DFT results

low-density a-InGaZnO<sub>4</sub> (ρ = 5.53 g/cm³), O atom (bonded to 1 Ga and 2 Zn; 2.79 Å from the defect) at an O vacancy holding one H (charge +1; as H on metal; the missing O was bonded to 1 In and 2 Ga; nearest metals Ga at 1.8 Å, Ga at 1.8 Å, In at 2.2 Å, Zn at 3.4 Å and In at 3.4 Å) by r2SCAN (remark: not checked against measurements; a learned potential made the glass; without the cell's charged background, about 0.2 eV higher per unit of positive charge; with the core hole its sign may differ) => initial-state O 1s binding-energy shift (relative to its element's mean in the defect-free film) 0.15 eV, initial-state O 1s binding-energy shift (relative to the same atom without the defect) 0.26 eV
gaseous Ni(PMe3)⁻, doublet, in loosely held pieces, anion of: (trimethylphosphine)nickel by ωB97X-D3(BJ) => zero-point energy 3.096 eV
gaseous TeOCl2, name: dichlorooxotellurium by ωB97M-V without VV10//ωB97X-D3(BJ) (remark: not checked against measurements) => mean static electronic polarizability 10.5 Å³
loss of one H atom from adsorbed CH<sub>3</sub>CH<sub>2</sub>CH<sub>3</sub> to the Co(0001) surface, leaving CH<sub>3</sub>CH<sub>2</sub>CH<sub>2</sub>* and H* by optB88-vdW//rev-vdW-DF2 (remark: not checked against measurements) => reaction energy (each species adsorbed separately) 0.16 eV
an O vacancy with added NH near the interface of amorphous SiO2 on amorphous InGaZnO4, 6.4 Å into the amorphous InGaZnO4 from interface 1 by HSE06 (remark: one site in one model; a nearby site is lower; a lower state of another sort isn't counted; a lower structure may be missing; the passivant doesn't stay bonded at the defect; includes a wider rearrangement of the stack; an unsure charge correction; not checked against measurements) => passivation reaction energy (negative if exothermic) exchanging atoms with N2 molecules and H2 molecules (Fermi level at mid-gap of amorphous InGaZnO4) -0.14 eV, passivation reaction energy (negative if exothermic) from NH3, releasing H2 (Fermi level at mid-gap of amorphous InGaZnO4) 0.97 eV
CuAu-ordered Ga<sub>0.5</sub>Al<sub>0.5</sub>As (P-4m2), N interstitial defect (N<sub>i</sub>), chemically ordered alloy by r2SCAN with HSE06 band edges (remark: a lower state may be missing) => highest stable charge 1 e, lowest stable charge -1 e
Si<sub>0.5</sub>Ge<sub>0.5</sub>(001) 2×1, H-covered, strained to Si, −2.0%, reaction Si3H8(g) + H* → SiH3* + Si2H6(g) (exchange with a surface group; the molecule's Si atom gives one of its own H atoms to the leaving group, and takes the surface's) at a surface Si atom, in-plane supercell area 2.36 nm² by RPBE//r2SCAN+rVV10 (remark: not checked against measurements; one random arrangement of the alloy) => adsorption energy before reaction (negative if bound) 0.44 eV, reaction energy (from the separated reactants to the separated products) -0.08 eV, reaction energy (from the separated reactants to the adsorbed products, before desorption) 0.16 eV, desorption energy of the gaseous product -0.23 eV
vacancy-compensated Gd-doped Pca2₁ HfO<sub>2</sub>, Gd on 6.25% of cation sites and vacancies on 1.56% of O sites, (001) film with ε<sub>xx</sub> = ε<sub>yy</sub> = -2% in the film plane, one quasirandom Hf<sub>30</sub>Gd<sub>2</sub>O<sub>63</sub> supercell, monodomain, index 1 for the long axis, index 3 for the polarization direction relative to fluorite by LDA (remark: not checked against measurements) => piezoelectric constant e33 -1.04 C/m², piezoelectric constant e31 -0.56 C/m², piezoelectric constant e32 -1.47 C/m², piezoelectric constant e15 0.06 C/m², piezoelectric constant e24 0.83 C/m²
reaction HCl* + O* → OH* + Cl* on Si-terminated MnP-type RhSi(011) (axes b < a < c) by harmonic transition-state theory on r2SCAN+rVV10//rev-vdW-DF2 (remark: the same calculation in rev-vdW-DF2 missed its lab check on barriers) => log10 of the forward rate constant in s⁻¹ (200 °C, per site at unit coverages) 12.4, log10 of the forward rate constant in s⁻¹ (300 °C, per site at unit coverages) 12.5, log10 of the forward rate constant in s⁻¹ (400 °C, per site at unit coverages) 12.6, log10 of the backward rate constant in s⁻¹ (300 °C, per site at unit coverages) -8.8
amorphous In-Zn-O with In:Zn = 1:3, Zn atom (bonded to 4 O; 3.45 Å from the defect) at interstitial H (charge -1; as a hydroxyl; nearest metals Zn at 2.3 Å, Zn at 2.3 Å, Zn at 2.4 Å, Zn at 2.5 Å and Zn at 2.7 Å) by HSE06 on r2SCAN geometries (remark: such values missed their lab check; a learned potential made the glass; it may ionize in a larger cell; metals trap two of the electrons, and in HSE06 such forms are almost never as stable as charge +1; includes a lasting rearrangement of the glass) => quadrupole coupling C_Q of ⁶⁷Zn 16.2 MHz
amorphous In-Ga-Zn-O (In:Ga:Zn = 5:1:6), Zn atom (bonded to 4 O; 3.24 Å from the defect) at an O vacancy holding one H (charge +1; as H on metal; the missing O was bonded to 1 In, 1 Ga and 1 Zn; nearest metals Ga at 1.8 Å, In at 2.0 Å, Zn at 2.8 Å, In at 3.4 Å and Zn at 3.7 Å) by HSE06 on r2SCAN geometries (remark: such values missed their lab check; a learned potential made the glass) => quadrupole coupling C_Q of ⁶⁷Zn -18.1 MHz
hexagonal GePdSc (P-62m), structure optimized with r2SCAN by HSE06 + Boltzmann transport with a constant relaxation time (remark: the same calculation in r2SCAN missed its lab check on Hall coefficients for a constant mean free path) => ordinary weak-field Hall coefficient at 295 K (negative if electron-like) (field along a) 1.20 ×10⁻¹⁰ m³/C, ordinary weak-field Hall coefficient at 295 K (negative if electron-like) (field along c) 1.72 ×10⁻¹⁰ m³/C, ordinary weak-field Hall coefficient at 295 K (negative if electron-like) (averaged over directions) 1.37 ×10⁻¹⁰ m³/C